aqueous [LaF2(H2O)6]⁺, dodecahedral, singlet by ωB97M-V/SMD//B3LYP-D4 with no outer waters → net atomic charge of lanthanum from intrinsic atomic orbitals 1.68 e, mean q_IAO per F ligand -0.70 e, average IAO charge per water ligand 0.12 e, most positive H atomic charge (IAO) 0.424 e